DFT results

cubic ordered In0.25Al0.75P (space group P-43m) | GGA-PBEsol | shear modulus (Hill average): 41.52 GPa | Young's modulus (Hill average): 106.5 GPa | elastic constant C11: 118.7 GPa | elastic constant C12: 63.03 GPa | elastic constant C44: 54.30 GPa
tetragonal PdRh (space group P4/mmm) | PET-OMAD-S (machine-learned potential) | shear modulus (Hill average): 102.7 GPa | Young's modulus (Hill average): 270.4 GPa | highest zone-centre vibration of the computed cell: 235.2 cm⁻¹ | energy of mixing from Pd and Rh in the Fm-3m structure: 118.4 meV/atom | Poisson's ratio (Hill average): 0.317 | longitudinal speed of sound in a polycrystal: 5.553 km/s